* Cd4ZnS4Te (Imm2, orthorhombic): PET-MAD-S 1.6 (machine-learned potential) formation energy -0.78 eV per atom
* CuTaAl6 (P4/mmm, tetragonal): MS-PBEl formation energy -0.11 eV per atom
* Mg2LuAs2 (P-3m1, trigonal): r2SCAN meta-GGA formation energy -0.95 eV per atom
* KLiTa2O6 (Pmm2, orthorhombic): GGA-PBEsol formation energy -2.74 eV per atom
* CsLiCdS2 (I-4m2, tetragonal): r2SCAN meta-GGA formation energy -1.27 eV per atom
* Mg5CdTeS2Se3 (Pmm2, orthorhombic): DFT-LDA formation energy -1.07 eV per atom
* CaPtLi2 (P4/mmm): optPBE-vdW formation energy -0.45 eV per atom
* OsAlO4 (P2_1/c, monoclinic): HSE06 hybrid DFT (remark: doubtful) formation energy -1.78 eV per atom